Calculated properties

crystal; system; functional; remark; result
a-SiC:H with 42 at.% H (modeled as Si₄₀C₄₄H₆₀); reaction Si-Si + HF → Si-F + H-Si of one molecule with one Si-Si bond, at one 2.49 Å bond picked for a low product, with the attacked Si bonded to 1 H, 2 C and 1 Si, and the leaving Si to 3 C and 1 Si at angles of 98°, 107° and 135° to the bond, in the product; r2SCAN+rVV10; the glass is a bond-switching model; "Bader charge of the attacked Si 2.89 e; Bader charge of the leaving Si 2.69 e; Bader charge of the molecule's F -0.88 e; Bader charge of the transferred H -0.68 e"
amorphous Si₄₄N₆₂H₂₆ (a model of SiN:H at 20 at.% H concentration); reaction Si-H + NH3 → Si-NH2 + H2 of one molecule with one Si-H bond, at one 1.48 Å bond picked for a low transition state, with the attacked Si bonded to H at 1.48, N at 1.72, N at 1.73 and N at 1.75 Å, and the leaving H to 1 Si, at the transition state; r2SCAN+rVV10; "the glass is a bond-switching model; the highest of 2 saddles"; "Bader charge of the attacked Si 3.01 e; Bader charge of the leaving H -0.46 e; Bader charge of the molecule's N -1.48 e; Bader charge of the transferred H 0.46 e"
non-crystalline SiCN hydrogenated to 39 at.% H (cell formula Si₃₆N₂₂C₂₈H₅₄); reaction Si-CH3 + H2 → Si-H + CH4 of one molecule with one Si-CH3 bond, at one 1.85 Å bond picked for a low product, with the attacked Si bonded to 2 N and 2 C, and the leaving C to 3 H and 1 Si at angles of 108°, 110° and 114° to the bond, in the product; r2SCAN+rVV10; the glass is a bond-switching model; "Bader charge of the attacked Si 2.92 e; Bader charge of the molecule's attacking H -0.68 e"
amorphous Si₃₆O₇₅H₆ cell representing SiO₂ with one OH per six silicon atoms; reaction Si-O + HF → Si-F + H-O of one molecule with one Si-O bond, transition state for attack on a representative 1.61 Å Si–O bond, attacked Si coordinated by 4 O, leaving O by 2 Si at 156° to that bond; r2SCAN+rVV10; "the glass is a bond-switching model; the attacked bond doesn't fully break"; "Bader charge of the attacked Si 3.27 e; Bader charge of the leaving O -1.56 e; Bader charge of the molecule's F -0.83 e; Bader charge of the transferred H 0.70 e"
organosilicate glass (SiCOH) with two methyl groups to three Si (modelled as Si27C18O45H54); reaction Si-O + HBr → Si-Br + H-O of one molecule with one Si-O bond, at one 1.63 Å bond picked for a low transition state, with the attacked Si bonded to 3 O and 1 C, and the leaving O to 2 Si at an angle of 140° to the bond, at the transition state; r2SCAN+rVV10; the glass is a bond-switching model; "Bader charge of the attacked Si 3.00 e; Bader charge of the leaving O -1.51 e; Bader charge of the molecule's Br -0.68 e; Bader charge of the transferred H 0.65 e"
Si₂₂C₂₂O₃₃H₆₆ supercell representing low-k OSG (SiCOH) with one terminal methyl per Si; reaction Si-O + HBr → Si-Br + H-O of one molecule with one Si-O bond, reactant complex at a single typical site: bond length 1.63 Å, Si under attack with 3 O and 1 C neighbors, departing O with 2 Si neighbors and a bond angle of 133°; r2SCAN+rVV10; the glass is a bond-switching model; "Bader charge of the attacked Si 3.14 e; Bader charge of the leaving O -1.63 e; Bader charge of the molecule's Br -0.23 e; Bader charge of the transferred H 0.22 e"
amorphous Si4O5N2; reaction Si-N + H2O → Si-OH + H-N of one molecule with one Si-N bond, at one 1.76 Å bond picked as typical, with the attacked Si bonded to 3 O and 1 N, and the leaving N to 3 Si at angles of 111° and 119° to the bond, with the molecule beside it, before it reacts; r2SCAN+rVV10; a learned potential made the glass; "Bader charge of the attacked Si 3.22 e; Bader charge of the leaving N -2.31 e; Bader charge of the molecule's O -1.23 e; Bader charge of the transferred H 0.62 e"
amorphous Hf₂Si₂O₅N₂ network; reaction Si-O + HF → Si-F + H-O of one molecule with one Si-O bond, at one 1.59 Å bond picked as typical, with the attacked Si bonded to 2 O and 2 N, and the leaving O to 1 Si and 1 Hf at an angle of 171° to the bond, with the molecule beside it, before it reacts; r2SCAN+rVV10; "a learned potential made the glass; other bonds change too"; "Bader charge of the attacked Si 3.18 e; Bader charge of the leaving O -1.51 e; Bader charge of the molecule's F -0.81 e; Bader charge of the transferred H 0.78 e"
amorphous MgSiO₃ network; reaction Si-O + NH3 → Si-NH2 + H-O of one molecule with one Si-O bond, at one 1.62 Å bond picked as typical, with the attacked Si bonded to 4 O, and the leaving O to 1 Si and 3 Mg at angles of 80°, 128° and 139° to the bond, at the transition state; r2SCAN+rVV10; "a learned potential made the glass; other bonds change too; the highest of 3 saddles"; "Bader charge of the attacked Si 3.20 e; Bader charge of the leaving O -1.55 e; Bader charge of the molecule's N -1.53 e; Bader charge of the transferred H 0.64 e"
methylated silica glass (SiCOH) with three Si atoms per methyl group (simulation cell Si₃₀C₁₀O₅₅H₃₀); reaction Si-O + NH3 → Si-NH2 + H-O of one molecule with one Si-O bond, one 1.61 Å bond taken as typical, in a 132° Si–O–Si linkage with 4 O on the attacked Si and 2 Si on the leaving-group O, once the product has formed; r2SCAN+rVV10; the glass is a bond-switching model; "Bader charge of the attacked Si 3.24 e; Bader charge of the leaving O -1.52 e; Bader charge of the molecule's N -1.62 e; Bader charge of the transferred H 0.65 e"
amorphous Si₂N₂O network; reaction Si-O + HCl → Si-Cl + H-O of one molecule with one Si-O bond, TS, one typical site with d(Si–O) = 1.6 Å and ∠Si–O–Si = 145° before reaction, attacked Si bound to 3 O + 1 N, leaving O to 2 Si; r2SCAN+rVV10; "a learned potential made the glass; other bonds change too; the attacked bond doesn't fully break"; "Bader charge of the attacked Si 3.22 e; Bader charge of the leaving O -1.50 e; Bader charge of the molecule's Cl -0.77 e; Bader charge of the transferred H 0.61 e"
phosphosilicate glass (P/Si molar ratio 0.125, simulated as Si₃₂P₄O₇₄); reaction Si-O + H2O → Si-OH + H-O of one molecule with one Si-O bond, one 1.6 Å bond taken as typical, in a 161° Si–O–Si linkage with 4 O on the attacked Si and 2 Si on the leaving-group O, once the product has formed; r2SCAN+rVV10; the glass is a bond-switching model; "Bader charge of the attacked Si 3.26 e; Bader charge of the leaving O -1.46 e; Bader charge of the molecule's O -1.45 e; Bader charge of the transferred H 0.65 e"